With r2SCAN+U, we obtain for FeO6Pb2Ta (R3) a total magnetic moment per atom of 0.0 μ_B/atom. Calculations on Cs6HfO8Rb2Sn (P1) with r²SCAN yield a total magnetic moment per atom of 0.0 μ_B/atom. Calculations on PScSe4 (C2/m) with HSE06 yield a total magnetic moment per atom of 0.0 μ_B/atom. With vdW-DF-cx, we obtain for Nb2SiTe2 (I4/mmm) a total magnetic moment per atom of 0.0 μ_B/atom. With HSE06+D3, we obtain for Ge4MgS2 (P-3m1) a total magnetic moment per atom of 0.0 μ_B/atom. Calculations on AsO5Ta (P212121) with r²SCAN yield a total magnetic moment per atom of 0.0 μ_B/atom. With HSE06, we obtain for Al2As3Li3O12 (Ia-3d) a total magnetic moment per atom of 0.0 μ_B/atom. Calculations on MgNiO6Pr2 (P31c) with r²SCAN (remark: 4f moments left out) yield a total magnetic moment per atom of 0.0 μ_B/atom. With r²SCAN, we obtain for Al3Ge2IrRe2 (P4mm) (remark: the magnetic order is undecided) a total magnetic moment per atom of 0.0 μ_B/atom. Calculations on Cl7CsNa2Sn2 (Fmm2) with r²SCAN yield a total magnetic moment per atom of 0.0 μ_B/atom. With r²SCAN, we obtain for AlAs2Ge2LiSi5 (C2/m) a total magnetic moment per atom of 0.0 μ_B/atom. Calculations on Hf4SeS3 (P-6m2) with r²SCAN yield a total magnetic moment per atom of 0.0 μ_B/atom.